Crystal, Space group, System, Theory, Remark, Isotropic component of the ¹⁷⁷Hf hyperfine tensor [MHz], ¹⁷⁷Hf anisotropic hyperfine parameter b (A∥ = a + 2b) [MHz]
HfO2, "Pca2_1, #29", "Zr–C defect pair (Zr(Hf)–C(O)), charge +1, spin 1/2, on the O site with 4 Hf at a mean 2.18 Å, about C1 symmetry, nucleus: Hf with 7 O at 2.03 to 2.25 Å, 4.51 Å from the atom with the most spin", HSE06, the electron may be partly the host's own; the isotropic part lacks core polarization, 12.1, 1.00